Computed values

At the MN15-L level, Cd4SSe2Te (R3m) shows a CBM effective mass of 0.10 m₀.
At the GGA-PBEsol level, HgAt2 (P42/nmc) shows a CBM effective mass of 0.07 m₀.
According to rVV10, SiGeS4 (P21) has a CBM effective mass of 0.90 m₀.
According to HSE06+D3(BJ), InAlSe3 (C2/m) (remark: doubtful) has a CBM effective mass of 0.18 m₀.